{"formula": "S-doped Ru (10-12) GB (substitutional, tight site)", "xc": "PET-MAD (a learned potential)", "segregation energy normalised per defect [eV]": -1.14, "excess volume per unit area [Å]": 0.647}
{"formula": "Cu Σ3(111) GB with interstitial C (site 2) and two Cu vacancies (large-volume and small-volume sites) in a 3× supercell", "xc": "PET-MAD (a learned potential)", "segregation energy normalised per defect [eV]": -0.201, "grain-boundary energy γ_GB [J/m²]": 1.73, "excess volume per unit area [Å]": 1.15}
{"formula": "a Σ17(530) grain boundary in Cu, second form, with S for its roomy atom", "xc": "r²SCAN", "segregation energy normalised per defect [eV]": -1.67, "grain-boundary energy γ_GB [J/m²]": 0.587, "excess volume per unit area [Å]": 0.825, "specific resistance γ_R [fΩ m²]": 0.4978}
{"formula": "a Σ3 twist (110) grain boundary in Mo with S for its roomy atom", "xc": "PET-MAD (a learned potential)", "segregation energy normalised per defect [eV]": -0.946, "grain-boundary energy γ_GB [J/m²]": -0.0657, "excess volume per unit area [Å]": 0.599}